Simulation summary

a mean-field microkinetic model on RPBE//rev-vdW-DF2 (worse than guessing on published processes) gives the Ru(CO)5/CH3CH2OH thermal ALD process for Ru on Ru(0001) (doses: 10 Pa for 2 s then 100 Pa for 10 s, with 5 s purges) (remark: this model missed its lab check; the model has no sink for the precursor's carbon, so any that stays limits growth; unlimited, CVD-like growth from an endless supply of gas) a net Ru atom uptake per ALD cycle at 100 °C of 770 atoms/nm².